| Crystal | Symmetry | System | Theory | Remark | Result |
|---|---|---|---|---|---|
| alpha-Al2O3 | R-3c, #167 | pair made of Zn on the Al site and an Al monovacancy | HSE06 hybrid DFT | Zn_Al–v_Al(+2) can rearrange into a lower defect; Zn_Al–v_Al can rearrange into a lower defect; shallow levels aren't counted | highest stable charge state 2 e |
| low quartz (SiO2) | - | Sn on the Si site | HSE06 hybrid DFT | shallow levels aren't counted | highest stable charge state 0 e; lowest stable charge state -1 e |